Calculated properties

When NaCl-type scandium bismuthide is calculated with r2SCAN+rVV10, the formation energy from the elements is -0.9 eV per atom.
We ran r2SCAN meta-GGA on BiFeO4 [P2/c] and found that its magnetization M is 0.0 Bohr magnetons per atom.
When hexagonal Li4BeN2 [P63/mmc] is calculated with r2SCAN meta-GGA, the theoretical smallest direct band-gap energy E_g,dir is 2.74 eV.
We ran HSE06 hybrid DFT on AgNbF6 [R-3] and found that its theoretical energy gap is 4.5 eV.
When FeCoIrAl [F-43m] (double counting: fixed, kelvin: 600) is calculated with PBEsol+DMFT at 600 K with a fixed double counting, the magnetic-ion PDOS normalized to the total DOS at the poorer DMFT gap edge (0 when the gap is absent or determined by a wide band) is 0.0 %.
We ran r2SCAN+D4 on alpha-TiNBr [Pmmn] and found that its formation energy from the elements is -1.7 eV per atom.
We ran DFT (PBE) on tetragonal CeLuIr4Si4 [P4/mmm] and found that its theoretical energy gap is 0.0 eV.
When hexagonal RbScO2 [P63/mmc] is calculated with DFT (PBE), the theoretical smallest direct band-gap energy E_g,dir is 3.90 eV.
When Si2O3(OH)2 [Cmc21] is calculated with r2SCAN+rVV10, the volume per atom is 12 Å3/atom.
When EuGe2-type CaSi2 [P-3m1] is calculated with r2SCAN meta-GGA, the magnetization M is 0.0 Bohr magnetons per atom.
When LaZn2Sb2 [P-3m1] (no spin) is calculated with r2SCAN meta-GGA, the volume per atom is 26 Å3/atom.
We ran HSE06 hybrid DFT on orthorhombic sodium metaphosphate [P212121] and found that its theoretical energy gap is 7.0 eV.
We ran r2SCAN meta-GGA on RaBa2ScS4Cl [I4/mcm] and found that its mass per unit volume is 4.51 g/cm³ and its cohesive energy E_c is 4.96 eV per atom.
When tetragonal CrMn3Co2Ge2 [P-4m2] is calculated with r2SCAN meta-GGA, the formation energy from the elements is -0.1 eV per atom.
When monoclinic ScBe2CN [C2/m] is calculated with r2SCAN meta-GGA, the mass per unit volume is 3.42 g/cm³ and the cohesive energy E_c is 5.77 eV per atom.
When vacancy-ordered double perovskite cesium hafnium iodide is calculated with r2SCAN meta-GGA, the mass per unit volume is 4.86 g/cm³, the E_compound − E_competing phases is -69 meV/atom and the cohesive energy E_c is 3.16 eV per atom.
We ran r2SCAN meta-GGA on rhombohedral LuNb3O6 [R-3] and found that its magnetization M is 0.0 Bohr magnetons per atom.
We ran linear response in PBEsol on cubic NdMg [Pm-3m] and found that its electron-phonon coupling constant λ is 0.45.
When monoclinic (H3O)AsO3 [P21] is calculated with r2SCAN meta-GGA, the mass per unit volume is 2.33 g/cm³, the E_compound − E_competing phases is 44 meV/atom and the cohesive energy E_c is 3.74 eV per atom.
We ran r2SCAN meta-GGA on tetragonal Mg3Zr2N3 [I4/mmm] and found that its mass per unit volume is 4.40 g/cm³, its E_compound − E_competing phases is 128 meV/atom, its cohesive energy E_c is 5.04 eV per atom and its D(E_F) is 0.19 per eV per atom.
When tetragonal KPdRhF6 [P4mm] is calculated with HSE06 hybrid DFT, the mass per unit volume is 4.23 g/cm³.
When cubic antiperovskite Ca3SbN is calculated with DFT (PBE), the formation energy from the elements is -1.1 eV per atom.
We ran r2SCAN meta-GGA on hexagonal ordered MnAs0.5P0.5 [P-6m2] and found that its maximum local magnetic moment is 3.35 μB, its μ_0M is 0.00 T, its magnitude of the spin polarization at the Fermi level is 0.0 % and its energy by which FM order is favored over the best competing order is -22 meV per magnetic atom.
When NaCo2RuO6 [R-3] is calculated with r2SCAN+rVV10, the magnetization M is 0.0 Bohr magnetons per atom.
When Mn2ScMoO6 [P1] is calculated with r2SCAN+U, the volume per atom is 12 Å3/atom.
When MnCo2B2 [Cmmm] (no spin) is calculated with r2SCAN meta-GGA, the mass per unit volume is 7.78 g/cm³, the cohesive energy E_c is 4.92 eV per atom and the D(E_F) is 0.811 per eV per atom.
We ran HSE06 hybrid DFT on tetragonal cesium tetrachlorogallate [I41/a] and found that its theoretical smallest direct band-gap energy E_g,dir is 5.88 eV.
When triclinic Rb5Nb4VO15 [P1] is calculated with r2SCAN+rVV10, the shear modulus G is 26 GPa and the Young's modulus (Y) is 68 GPa.
We ran HSE06 hybrid DFT on monoclinic KHg5Br11 [C2/m] and found that its theoretical energy gap is 3.2 eV.
When hexagonal LaMnNi4 [P63/mmc] is calculated with r2SCAN meta-GGA, the formation energy from the elements is -0.2 eV per atom. Experimentally, LaMnNi4 (P6/mmm) has a formation enthalpy of -32 kcal/mol, or -0.231 eV/atom (298 K, aluminum solution calorimetry).
We ran r2SCAN meta-GGA on AlGe2O5(OH) [Pnma] and found that its theoretical smallest direct band-gap energy E_g,dir is 3.34 eV.
We ran r2SCAN meta-GGA on orthorhombic monosodium phosphate [Fdd2] and found that its high-frequency dielectric constant ε_∞ (r2SCAN) is 2.37.